| Compound | Space group | Case | Method | Theoretical E<sub>g</sub> [eV] | experimental value |
|---|---|---|---|---|---|
| cubic perovskite CsCdF3 | Pm-3m | - | HSE | 5.16 | - |
| tetragonal Sb<sub>2</sub>S<sub>2</sub>Te | I4/mmm | at 4.5 gigapascals | TPSS | 0.00 | - |
| tetragonal NiCo<sub>2</sub>Fe | P4/mmm | -1% equibiaxial strain in (100) | GGA-PBEsol | 0.00 | - |
| zinc blende indium arsenide | - | - | HSE | 0.45 | band gap 0.36 eV (sphalerite, at Γ) |
| Al4P2AsSb | P-42m | - | HSE06@PBE | 1.20 | - |
| orthorhombic PdPtSi<sub>2</sub> | Pmn2<sub>1</sub> | ε_[010] = +1.5%, uniaxial | GGA-PBEsol | 0.00 | - |
| tetragonal barium oxide (BaO) | P4/nmm | keeping the PbO lattice | HSE | 3.54 | unstrained BaO (rocksalt, Fm-3m): band gap 4.0 eV |
| Cd2SSe | P3m1 | +1.5% uniaxial strain along [11-20], other dimensions held | PBE0@PBE | 2.28 | - |